Computed values

| Crystal | Space group | Method | Result | observed |
|---|---|---|---|---|
| SrCaIr₂ | Amm2 | r²SCAN | density of states at the Fermi level with spin-orbit coupling 0.46 per eV per atom | - |
| Ca(HSeO₃)₂·H₂O | P-1 | r²SCAN | Pugh ratio (K/G) 1.69; longitudinal sound velocity 4.29 km/s; transverse acoustic velocity 2.47 km/s; Debye velocity 2.74 km/s; Debye temperature (Θ_D) 359 K; minimum lattice thermal conductivity 0.99 W m-1 K-1 | - |
| FrAuI₂Cl | I4/mmm | r²SCAN+rVV10 | average QTAIM atomic volume of Fr 44.6 Å³; average QTAIM atomic volume of Au 22.7 Å³; average QTAIM atomic volume of I 43.7 Å³; average QTAIM atomic volume of Cl 33.1 Å³ | - |
| BaAgIn | Pnma | r²SCAN | In 5p orbital occupancy per atom 2.8; DOS-weighted average of E − E_F over occupied In 5p states -1.80 eV | - |
| Cs₂Na₃Cl₅ | Immm | r²SCAN+rVV10 | enthalpy of formation -2.16 eV atom⁻¹ | - |
| BaMg₅As₄ | P-3m1 | r²SCAN shifted to the HSE06 gap | static index of refraction (electronic only) 2.93; ε_∞ 8.61; refractive index at 589 nm 3.58; long-wavelength refractive-index anisotropy 0.122; double refraction for 589 nm light 0.381; photon energy at which the direct absorption coefficient reaches 1 μm⁻¹ 1.94 eV | - |
| KCaTbBr6 | P-31c | r²SCAN+rVV10 | electron band mass 4.00 m_e | - |
| SrIrSi₃ | I4mm | r²SCAN | width of the photon-energy range with hyperbolic dispersion 0.00 eV; average interband dielectric loss factor ε″ over the 800–2500 nm band 44 | - |
| RbZnP3O9 | R32 | r²SCAN | Pugh ratio (K/G) 1.56; longitudinal sound velocity 5.68 km/s; transverse acoustic velocity 3.34 km/s; Debye velocity 3.70 km/s; Debye temperature (Θ_D) 438 K; minimum lattice thermal conductivity 1.1 W m-1 K-1 | - |
| Sc₅Au₂ | Ibam | r²SCAN | average QTAIM atomic volume of Sc 13.9 Å³; average QTAIM atomic volume of Au 41.3 Å³ | - |
| cinnabar-type HgTe | - | HSE06 | calculated band gap E_g 0.96 eV | HgTe (phase not stated): band gap 0.0 eV (zero-gap material) |
| Fe₂As₃ | R-3c | r²SCAN | (ρλ)_max (worst transport axis) 149 ×10⁻¹⁶ Ω m² | - |
| KCaIBr₂ | Cmcm | r²SCAN+rVV10 | electric field gradient V_zz at Br -7.45 ×10²¹ V/m²; EFG asymmetry parameter η at the Br site 0.45; Br quadrupolar coupling constant C_Q (absolute value) 55.6 MHz; highest NQR transition frequency for Br 28.7 MHz | - |
| Pd₈Cu₂Ag | C2/m | r²SCAN | plasma frequency 4.07 eV; rms band velocity at the Fermi level 2.88 ×10⁵ m/s; product of electrical resistivity ρ and carrier mean free path λ 11.5 ×10⁻¹⁶ Ω m²; plasma frequency along the direction where it is lowest 3.55 eV; plasma frequency along the direction where it is highest 4.39 eV; ρ_0λ along the best axis 9.23 ×10⁻¹⁶ Ω m² | - |
| Sr₂Mg₄Sn₃Bi | P-4m2 | r²SCAN | density of states at the Fermi level 0.10 per eV per atom | - |
| BaSrF₄ | P4/mmm | r²SCAN | energy above the convex hull 17 meV per atom; cohesive energy per atom 5.42 eV atom⁻¹; volumetric mass density 4.64 g/cm3 | - |